{"compound": "Si(111) with an on-top H monolayer (one per top Si) plus an additional 5.2 HCl per nm²", "system": "recoil ejection of SiHCl2 from the surface, 4.954 eV center-of-mass recoil of SiHCl2 along the outward normal, with its Si atom 2.82 Å below the highest atom and 1 Si-Si bond to the substrate, cell area 1.15 nm², T = 0 K, one trajectory", "method": "r²SCAN molecular dynamics", "magnetic moment within the SiHCl2's atomic spheres (at 18.39 fs) [μB]": 0.00, "magnetic moment within the SiHCl2's atomic spheres (at 35.99 fs) [μB]": 0.00, "magnetic moment within the SiHCl2's atomic spheres (at 57.99 fs) [μB]": 0.00, "magnetic moment within the SiHCl2's atomic spheres (at 86.59 fs) [μB]": 0.00, "magnetic moment within the SiHCl2's atomic spheres (at 126.19 fs) [μB]": 0.00, "magnetic moment within the SiHCl2's atomic spheres (at 220.79 fs) [μB]": 0.47}